Simulation summary

With transition-state theory on optB88-vdW//r2SCAN+rVV10 (no better than guessing on published processes), we obtain for the initial uptake of tricarbonyl(2,3-dimethylbutadiene)ruthenium with no inhibitor on Ru(0001), with a quarter layer of O in hcp hollows (2×2) versus methylated amorphous SiO2 (a model of SiOCH), with 2.8 Si-CH3 and 1.4 OH per nm² (precursor partial pressure 10 Pa) (remark: r2SCAN+rVV10 missed its lab check on sticking probabilities; first steps on ideal surfaces, not a film's selectivity; one patch of a glass that a learned potential made; the slab may have a lower form; this approach missed its lab check on selectivity; uptake on O-covered Ru may be too high; uptake on SiOCH may be too low) a log10 of the uptake rate on O-covered Ru over that on SiOCH (150 °C) of 10.5.